Simulation summary

Formula; Symmetry; Case; Functional; Result
Zr2IrAu3; Amm2; -; r2SCAN; bulk modulus B 172 GPa
Ca4TeS3; C2/m; (1 0 1) slab; r²SCAN+rVV10; surface energy per unit area 0.54 J/m2